[r2SCAN meta-GGA] cubic SrF2 in Fm-3m, No. 225: longitudinal speed of sound in a polycrystal = 5.353 km/s, transverse speed of sound in a polycrystal = 2.883 km/s, elastic Debye temperature = 378.5 K; vs measured: longitudinal speed of sound 5.249 km/s (fluorite, 298 K, Hill average of single-crystal constants, ultrasonic pulse), transverse speed of sound 2.857 km/s (fluorite, 298 K, Hill average of single-crystal constants, ultrasonic pulse), Debye temperature 380 K
[PET-OMAD-S (machine-learned potential)] AlY2Mg in Fm-3m, No. 225: longitudinal speed of sound in a polycrystal = 4.832 km/s, transverse speed of sound in a polycrystal = 2.795 km/s, elastic Debye temperature = 319.2 K
[DFT (PBEsol)] Mo2Ta2CN in Pm, No. 6: longitudinal speed of sound in a polycrystal = 6.149 km/s, transverse speed of sound in a polycrystal = 3.386 km/s, elastic Debye temperature = 480.3 K
[PET-OMAD-S (machine-learned potential)] Cu4RhW in F-43m, No. 216: longitudinal speed of sound in a polycrystal = 5.304 km/s, transverse speed of sound in a polycrystal = 2.729 km/s, elastic Debye temperature = 396.2 K
[DFT (PBEsol)] InAlGa2AsSb3 in Pm: longitudinal speed of sound in a polycrystal = 4.108 km/s, transverse speed of sound in a polycrystal = 2.279 km/s, elastic Debye temperature = 247.1 K
[PET-OMAD-S (machine-learned potential)] IrRhCdGa in F-43m: longitudinal speed of sound in a polycrystal = 4.557 km/s, transverse speed of sound in a polycrystal = 2.134 km/s, elastic Debye temperature = 291.1 K
[DFT (PBEsol)] Ti3WN4 in Pmm2, No. 25: longitudinal speed of sound in a polycrystal = 8.398 km/s, transverse speed of sound in a polycrystal = 5.048 km/s, elastic Debye temperature = 782.2 K
[DFT (PBEsol)] Zn2MgC3N6 in C2/m, No. 12 (remark: doubtful: it relaxed to a cell whose proportions differ from the given one's by over 8%): longitudinal speed of sound in a polycrystal = 6.577 km/s, transverse speed of sound in a polycrystal = 2.861 km/s, elastic Debye temperature = 437.8 K
[DFT (PBEsol)] ZrBa6S8 in Fm-3m, No. 225: longitudinal speed of sound in a polycrystal = 4.389 km/s, transverse speed of sound in a polycrystal = 2.492 km/s, elastic Debye temperature = 260.3 K
[HSE06 hybrid DFT] MnCoNiZn in F-43m (remark: doubtful): longitudinal speed of sound in a polycrystal = 4.913 km/s, transverse speed of sound in a polycrystal = 2.758 km/s, elastic Debye temperature = 390.2 K
[r2SCAN meta-GGA] VTiZrO in Immm, No. 71: longitudinal speed of sound in a polycrystal = 6.601 km/s, transverse speed of sound in a polycrystal = 3.447 km/s, elastic Debye temperature = 476.6 K
[DFT (PBEsol)] Sn2TiMg5 in C222, No. 21: longitudinal speed of sound in a polycrystal = 4.891 km/s, transverse speed of sound in a polycrystal = 2.774 km/s, elastic Debye temperature = 333.5 K
[SevenNet-l3i5 (machine-learned potential)] Li6AsO5I in F-43m, No. 216: longitudinal speed of sound in a polycrystal = 5.382 km/s, transverse speed of sound in a polycrystal = 3.076 km/s, elastic Debye temperature = 437.3 K
[DFT (PBEsol)] CdZnMgSeTe2 in C2, No. 5: longitudinal speed of sound in a polycrystal = 3.655 km/s, transverse speed of sound in a polycrystal = 1.812 km/s, elastic Debye temperature = 196.1 K
[PET-OMat-S+D3(BJ) (machine-learned potential)] HgRb2Te in Fm-3m, No. 225: longitudinal speed of sound in a polycrystal = 2.248 km/s, transverse speed of sound in a polycrystal = 1.299 km/s, elastic Debye temperature = 126.9 K
[PET-MAD-S 1.6 (machine-learned potential)] MgTiAuCu in F-43m: longitudinal speed of sound in a polycrystal = 4.053 km/s, transverse speed of sound in a polycrystal = 1.903 km/s, elastic Debye temperature = 253.8 K
[MACE-MPA-0 (machine-learned potential)] AuScSr2O6 in Fm-3m, No. 225: longitudinal speed of sound in a polycrystal = 6.071 km/s, transverse speed of sound in a polycrystal = 3.328 km/s, elastic Debye temperature = 464.8 K
[HSE06 hybrid DFT] Al2VNb5 in I4/mmm, No. 139: longitudinal speed of sound in a polycrystal = 5.680 km/s, transverse speed of sound in a polycrystal = 2.574 km/s, elastic Debye temperature = 337.9 K
[PET-OMAD-S (machine-learned potential)] RuMoZr2 in Fm-3m, No. 225: longitudinal speed of sound in a polycrystal = 4.846 km/s, transverse speed of sound in a polycrystal = 2.160 km/s, elastic Debye temperature = 280.5 K
[DFT (PBEsol)] GaAlIn4P2As4 in Cm, No. 8: longitudinal speed of sound in a polycrystal = 4.616 km/s, transverse speed of sound in a polycrystal = 2.545 km/s, elastic Debye temperature = 287.2 K
[PET-OMat-S (machine-learned potential)] ZnHf3 in Pm-3m, No. 221: longitudinal speed of sound in a polycrystal = 3.841 km/s, transverse speed of sound in a polycrystal = 2.173 km/s, elastic Debye temperature = 264.9 K
[DFT (PBEsol)] Mg2CdZnTe4 in Pmm2: longitudinal speed of sound in a polycrystal = 3.531 km/s, transverse speed of sound in a polycrystal = 1.734 km/s, elastic Debye temperature = 182.4 K
[DFT (PBEsol)] KRb3N4F2 in Cm, No. 8: longitudinal speed of sound in a polycrystal = 3.534 km/s, transverse speed of sound in a polycrystal = 1.945 km/s, elastic Debye temperature = 236.6 K
[DFT (PBEsol)] zinc-blende MgSe: longitudinal speed of sound in a polycrystal = 4.545 km/s, transverse speed of sound in a polycrystal = 2.139 km/s, elastic Debye temperature = 241.5 K
[GFN1-xTB (tight binding)] B2NP in Pmc21: longitudinal speed of sound in a polycrystal = 12.64 km/s, transverse speed of sound in a polycrystal = 7.933 km/s, elastic Debye temperature = 1260 K
[DFT (PBEsol)] AlCo2Ge in P4/mmm, No. 123: longitudinal speed of sound in a polycrystal = 6.360 km/s, transverse speed of sound in a polycrystal = 3.385 km/s, elastic Debye temperature = 499.8 K
[DFT (PBEsol)] BAlIn2N3P in Amm2, No. 38: longitudinal speed of sound in a polycrystal = 6.773 km/s, transverse speed of sound in a polycrystal = 3.726 km/s, elastic Debye temperature = 522.6 K
[PET-OMAD-S (machine-learned potential)] B2 CoGa in Pm-3m, at 9 GPa: longitudinal speed of sound in a polycrystal = 5.782 km/s, transverse speed of sound in a polycrystal = 2.780 km/s, elastic Debye temperature = 419.0 K
[DFT (PBEsol)] Ba2TaNbO6 in Fm-3m: longitudinal speed of sound in a polycrystal = 6.364 km/s, transverse speed of sound in a polycrystal = 3.509 km/s, elastic Debye temperature = 488.7 K
[PET-OMat-S+D3(BJ) (machine-learned potential)] Zr3GeO8 in P-43m, No. 215: longitudinal speed of sound in a polycrystal = 7.598 km/s, transverse speed of sound in a polycrystal = 3.941 km/s, elastic Debye temperature = 592.5 K
[HSE06 hybrid DFT] AgNiSr2Si6 in Amm2, No. 38: longitudinal speed of sound in a polycrystal = 5.623 km/s, transverse speed of sound in a polycrystal = 3.193 km/s, elastic Debye temperature = 400.7 K
[PET-MAD-S 1.6 (machine-learned potential)] AgPt4Y in F-43m, No. 216: longitudinal speed of sound in a polycrystal = 4.216 km/s, transverse speed of sound in a polycrystal = 2.306 km/s, elastic Debye temperature = 292.9 K